First-principles data

| compound | space group | case | functional | remark | result | measured |
|---|---|---|---|---|---|---|
| FeNbRh₆ | P4/mmm | - | r2SCAN meta-GGA | metallic, and in good metals electrons carry most of the heat | B/G ratio 1.85; longitudinal sound velocity 6.27 km/s; transverse elastic wave velocity vt 3.51 km/s; vm 3.91 km/s; TD 483 K; minimum lattice thermal conductivity κ_min 1.3 W/(m K) | - |
| TaS₂ (tantalum disulphide) | C2/m | - | r2SCAN+rVV10 | - | formation energy per atom -1.2 eV per atom | TaS2 (hexagonal): formation enthalpy -354 kJ/mol (298 K) |
| Ba2PdAu3In4 | P-4m2 | - | r2SCAN meta-GGA | - | CIE L* 86; color coordinate a* 0.00; b* coordinate in CIELAB colour space 12; CIELAB chroma C* 12 | - |
| AlMgMnS₄ | Imma | - | r2SCAN meta-GGA | - | closest Al–S contact distance 2.39 Å; closest Mg–S contact distance 2.41 Å; closest Mn–S contact distance 2.42 Å | - |
| C₁₈H₂₀MnN₄O₆S₂ | P1̄ | - | r2SCAN+rVV10 | - | B/G ratio 2.69; longitudinal sound velocity 4.52 km/s; transverse elastic wave velocity vt 2.25 km/s; vm 2.53 km/s; TD 350 K; minimum lattice thermal conductivity κ_min 1.1 W/(m K) | - |
| Ca₅Cl₅Ga | C2/m | - | HSE06 hybrid DFT | - | theoretical energy band gap 1.0 eV | - |
| F₆SrTl₂Zn | C2/m | - | r2SCAN meta-GGA | - | theoretical energy band gap 4.5 eV | - |
| HPTi | P6̄m2 | - | r2SCAN meta-GGA | - | unscreened plasma frequency 1.01 eV; rms band velocity at the Fermi level 3.10 ×10⁵ m/s; λ × ρ0 188 ×10⁻¹⁶ Ω m²; lowest plasma frequency ωp 0.65 eV; maximum plasma frequency 1.15 eV; ρ0λ along the best axis 154 ×10⁻¹⁶ Ω m² | - |
| C₁₃H₁₁ClF₃NO₂ | P1̄ | - | r2SCAN+rVV10 | - | me* (6° from [100]) 9.6 m_e; me* at 13° from [011] 24 m_e | - |
| Ag₃AuSr₃ | C2/m | - | r2SCAN meta-GGA | - | N_4d(EF) of Sr in states/(eV·Sr atom) 0.67; N_4d(EF) of Ag in states/(eV·Ag atom) 0.030; N_5d(EF) of Au in states/(eV·Au atom) 0.048 | - |
| FeV₅W₄ | P4/mmm | - | r2SCAN meta-GGA | - | g(EF) 0.55 per eV per atom | - |
| Ag₃SbTe₃ | R3̄ | - | r2SCAN+rVV10 shifted to the HSE06 gap | - | ordinary-ray index of refraction at a wavelength of 589 nm 4.52; refractive index at 589 nm for light polarized along c 5.46 | - |
| AuSiY₂ | P2₁/m | - | r2SCAN meta-GGA | - | resistivity–mean free path product along the worst axis 43.6 ×10⁻¹⁶ Ω m² | - |
| V4Mn3Ga | Pmmm | - | r2SCAN meta-GGA | - | free-carrier plasma energy without interband screening 3.77 eV; lowest unscreened intraband plasma energy over electric-field directions 3.21 eV; lowest plasmon energy 15.89 eV; solar absorptance αs (opaque) 46 %; luminous transmittance of a 10 nm thick film 24 %; width of the photon-energy range with hyperbolic dispersion 0.00 eV | - |
| BaAg2HfF8 | P2/m | - | r2SCAN meta-GGA | - | effective hole mass parallel to b 3.2 m_e; mh* (⊥ ab plane) 16 m_e | - |
| CsKCo2Cl8 | P-1 | - | r2SCAN+U+rVV10 | - | theoretical Eg (direct) 1.51 eV | - |
| CuInSe₄Sn | I4̄ | - | r2SCAN+rVV10 | - | slope of Eg versus pressure -19.7 meV/GPa; theoretical ∂Eg/∂(ln V) 0.72 eV; theoretical volume deformation potential of the minimum direct band gap 0.72 eV; inverse volume compressibility 36.6 GPa | - |
| AuCu₄ | C2/m | - | r2SCAN meta-GGA | - | elastic stiffness constant C44 66.8 GPa; elastic stiffness constant C55 49.8 GPa; elastic stiffness constant C66 43.8 GPa; elastic stiffness constant C15 13.2 GPa; elastic stiffness constant C25 15.9 GPa; elastic stiffness constant C35 -34.1 GPa | - |
| Na₂O₇Pu₂Rb | Cmcm | - | r2SCAN meta-GGA | - | energy above the convex hull 83 meV atom⁻¹; E_coh 4.97 eV per atom; crystal density 6.65 g/cc | - |
| GaIn₂Sc | P4/mmm | - | r2SCAN meta-GGA | - | ⟨q_Bader⟩(Sc) 1.39 e; ⟨q_Bader⟩(In) -0.39 e; ⟨q_Bader⟩(Ga) -0.62 e | - |
| TiIr6Zn5 | Cmmm | - | r2SCAN meta-GGA | - | ⟨q_Bader⟩(Ti) 1.65 e; ⟨q_Bader⟩(Ir) -0.77 e; ⟨q_Bader⟩(Zn) 0.59 e | - |
| Ca₂S₃Sn | P3̄m1 | - | r2SCAN shifted to the HSE06 gap | - | theoretical blueshift of the absorption onset from the bandgap 0.42 eV; absorption threshold for vertical transitions at α = 10 μm⁻¹ 3.44 eV; optical absorption coefficient for vertical transitions at a wavelength of 589 nm 0.00 per μm; ideal solar cell efficiency for a 0.5 μm thick absorber with direct absorption only 10.3 % | - |
| Ga₁₂Mg₆Sn | R3̄ | - | r2SCAN meta-GGA | - | resistivity–mean free path product along the worst axis 16.1 ×10⁻¹⁶ Ω m² | - |
| Bi₂CuO₆Sb | P2₁/c | 121Sb Mössbauer parameters | r2SCAN meta-GGA | - | isomeric shift of Sb referred to InSb 7.30 mm/s; Sb quadrupole interaction eQV_zz -4.20 mm/s; main component Vzz of the EFG tensor at Sb 9.57 ×10²¹ V/m²; η of the EFG at Sb 0.34 | - |
| AsTe₃ | R3̄m | - | r2SCAN+rVV10 | - | CIE L* 98; color coordinate a* 0.00; b* coordinate in CIELAB colour space 1; CIELAB chroma C* 1 | - |
| F₆PtSc | P1̄ | - | r2SCAN meta-GGA | - | effective mass of electrons 4.00 m_e | - |
| PSbSn | C2/m | - | HSE06 hybrid DFT | - | theoretical band gap in the presence of spin-orbit coupling 0.00 eV | - |
| H₂Pu₂SeTe | P3̄m1 | - | r2SCAN meta-GGA | - | main component Vzz of the EFG tensor at Se 4.71 ×10²¹ V/m²; η of the EFG at Se 0.09 | - |
| Nb₃Zn | Pm3̄n | - | r2SCAN meta-GGA | - | bulk modulus B0 167 GPa | - |
| AsPdTi | P6̄2m | - | r2SCAN meta-GGA | - | formation energy per atom -0.8 eV per atom | - |
| Co₄Cu₁₀MnS₂₀Sn₅ | I4̄ | - | r2SCAN meta-GGA | - | main component Vzz of the EFG tensor at Mn -0.88 ×10²¹ V/m²; η of the EFG at Mn 0.00; Mn quadrupolar coupling magnitude 7.02 MHz; frequency of the uppermost Mn NQR line 2.11 MHz | - |
| Ca₂LaNSn | P4/mmm | - | HSE06 hybrid DFT | - | theoretical energy band gap 0.0 eV | - |